Computed values

## adsorbate-free monoclinic ZrO2(-111) surface, ordered monolayer of the thiol C11H22S (R-SH → RS* + H*, R = undec-10-enyl, H* on a surface anion), packing density 4.51 molecules/nm², 2 per supercell
BEEF-vdW on rev-vdW-DF2 geometries results
remark: this kind of calculation missed its lab check; such changes were mostly too negative; protons moved, so the layer isn't quite the equation's product
change in work function on coating (the step in the vacuum level, with no band bending): -0.29 eV

## 4H-silicon carbide, complex of a magnesium substitutional on silicon and a titanium substitutional on silicon, 4H polytype, charge -1, C1 symmetry, local vibrational mode: the 4th highest of 4, mostly of atoms other than the defect's Mg, in a phonon gap
r²SCAN results
remark: its lab check passed, but had no case like this
isotope shift of the harmonic wavenumber (²⁶Mg in place of ²⁴Mg at the defect's Mg): -0.6 cm-1